compound & space group & system & functional & result \\
\hline
Pb$_2$SSe & P4/mmm, #123 & (110) slab, film 6.0 angstroms in thickness & GGA-PBEsol & ⟨d$_{NN}$⟩ 2.733 Å; z$_{max}$ − z$_{min}$ of the slab's atomic positions 2.856 Å; smallest interatomic separation 2.662 Å \\
Ba2SrPt3Sb3 & R32 & (10-10) surface, 6.8 Å film & GGA-PBEsol & ⟨d$_{NN}$⟩ 2.782 Å; z$_{max}$ − z$_{min}$ of the slab's atomic positions 5.152 Å; smallest interatomic separation 2.565 Å \\
MgZrN$_2$ & R$\bar{3}$m, #166 & (10$\bar{1}$0) slab, film 3.7 angstroms in thickness & GGA-PBE & ⟨d$_{NN}$⟩ 2.020 Å; z$_{max}$ − z$_{min}$ of the slab's atomic positions 3.140 Å; smallest interatomic separation 1.972 Å \\
HfGe$_3$Se$_6$S$_2$ & - & atomically thin sheet & GGA-PBE & ⟨d$_{NN}$⟩ 2.561 Å; thickness between the outermost atoms 3.188 Å; unit-cell parameter a 7.238 Å; mean interatomic distance between germanium and its 6 nearest neighbouring atoms 2.570 Å; mean interatomic distance between hafnium and its 6 nearest neighbouring atoms 2.652 Å \\
HfPtSi & Pnma & (010) surface, 3.9 Å film & GGA-PBEsol & ⟨d$_{NN}$⟩ 2.537 Å; z$_{max}$ − z$_{min}$ of the slab's atomic positions 2.486 Å; smallest interatomic separation 2.466 Å \\
TaAsP & C2/m, #12 & (010) slab, film 6.7 angstroms in thickness & r²SCAN & ⟨d$_{NN}$⟩ 2.424 Å; z$_{max}$ − z$_{min}$ of the slab's atomic positions 5.089 Å; smallest interatomic separation 2.184 Å \\
RuIr & P-6m2 & (11-20) surface, 8.2 Å film & GGA-PBE & ⟨d$_{NN}$⟩ 2.595 Å; z$_{max}$ − z$_{min}$ of the slab's atomic positions 6.598 Å; smallest interatomic separation 2.587 Å \\
AuAgIn & R3m & (11-20) surface, 4.7 Å film & GGA-PBEsol & ⟨d$_{NN}$⟩ 2.743 Å; z$_{max}$ − z$_{min}$ of the slab's atomic positions 3.799 Å; smallest interatomic separation 2.701 Å \\
ZrSnSe$_4$ & P2/m, #10 & atomically thin sheet, 1-layer-thick film & PBE+D3(BJ) & ⟨d$_{NN}$⟩ 2.703 Å; thickness between the outermost atoms 3.230 Å; unit-cell parameter a 3.728 Å; unit-cell edge length b 6.716 Å \\
LaAuAl$_3$ & I4mm, #107 & (100) slab, film 4.4 angstroms in thickness & GGA-PBE & ⟨d$_{NN}$⟩ 2.735 Å; z$_{max}$ − z$_{min}$ of the slab's atomic positions 2.326 Å; smallest interatomic separation 2.603 Å \\
CsYAg$_8$ & C2/m, #12 & (010) slab, film 4.7 angstroms in thickness & GGA-PBE & ⟨d$_{NN}$⟩ 2.911 Å; z$_{max}$ − z$_{min}$ of the slab's atomic positions 3.612 Å; smallest interatomic separation 2.805 Å \\
PdCd$_3$ & Pm$\bar{3}$m, #221 & (111) slab, film 4.8 angstroms in thickness & GGA-PBEsol & ⟨d$_{NN}$⟩ 2.835 Å; z$_{max}$ − z$_{min}$ of the slab's atomic positions 2.708 Å; smallest interatomic separation 2.835 Å \\
Sb2S3 & Pnma & sheet, 1 layer & PBE+D3(BJ) & ⟨d$_{NN}$⟩ 2.525 Å; thickness between the outermost atoms 5.105 Å; unit-cell parameter a 3.831 Å; unit-cell edge length b 10.64 Å \\
bcc Fe & Im-3m & (001) surface, 5.7 Å film & GGA-PBE & ⟨d$_{NN}$⟩ 2.451 Å; z$_{max}$ − z$_{min}$ of the slab's atomic positions 4.314 Å; smallest interatomic separation 2.451 Å \\
NiBNBi & P4/nmm, #129 & atomically thin sheet, 2-layer stack & PBE+D3(BJ) & ⟨d$_{NN}$⟩ 1.886 Å; thickness between the outermost atoms 13.02 Å; average interlayer spacing 7.864 Å \\
Ni3Al4 & C2/m & (001) surface, 4.5 Å film & GGA-PBEsol & ⟨d$_{NN}$⟩ 2.375 Å; z$_{max}$ − z$_{min}$ of the slab's atomic positions 2.861 Å; smallest interatomic separation 2.367 Å \\
InGaP$_2$ & R$\bar{3}$m, #166 & (11$\bar{2}$0) slab, film 3.8 angstroms in thickness & GGA-PBE & ⟨d$_{NN}$⟩ 2.393 Å; z$_{max}$ − z$_{min}$ of the slab's atomic positions 2.153 Å; smallest interatomic separation 2.339 Å \\
wurtzite ZnO & P6$_3$mc, #186 & (10$\bar{1}$0) slab, film 14.2 angstroms in thickness & GGA-PBE & ⟨d$_{NN}$⟩ 1.955 Å; z$_{max}$ − z$_{min}$ of the slab's atomic positions 12.33 Å; smallest interatomic separation 1.866 Å \\
wurtzite AlN & P6$_3$mc, #186 & (11$\bar{2}$0) slab, film 7.8 angstroms in thickness & GGA-PBEsol & ⟨d$_{NN}$⟩ 1.841 Å; z$_{max}$ − z$_{min}$ of the slab's atomic positions 6.218 Å; smallest interatomic separation 1.792 Å \\
rock-salt YS & Fm-3m & (001) surface, 21.8 Å film & r²SCAN & ⟨d$_{NN}$⟩ 2.720 Å; z$_{max}$ − z$_{min}$ of the slab's atomic positions 19.73 Å; smallest interatomic separation 2.632 Å \\
Ga$_2$AlNP$_2$ & Cm, #8 & (010) slab, film 7.3 angstroms in thickness & GGA-PBE & ⟨d$_{NN}$⟩ 2.048 Å; z$_{max}$ − z$_{min}$ of the slab's atomic positions 6.221 Å; smallest interatomic separation 1.807 Å \\
LaIr$_2$As$_2$ & P4/nmm, #129 & (100) slab, film 4.3 angstroms in thickness & GGA-PBE & ⟨d$_{NN}$⟩ 2.550 Å; z$_{max}$ − z$_{min}$ of the slab's atomic positions 2.829 Å; smallest interatomic separation 2.474 Å \\
EuGe2-type SrGe$_2$ & - & (11$\bar{2}$0) slab, film 10.3 angstroms in thickness & r²SCAN & ⟨d$_{NN}$⟩ 2.763 Å; z$_{max}$ − z$_{min}$ of the slab's atomic positions 8.613 Å; smallest interatomic separation 2.474 Å \\
GaBAs$_2$ & P3m1, #156 & (11$\bar{2}$0) slab, film 3.7 angstroms in thickness & GGA-PBE & ⟨d$_{NN}$⟩ 2.155 Å; z$_{max}$ − z$_{min}$ of the slab's atomic positions 2.854 Å; smallest interatomic separation 1.982 Å \\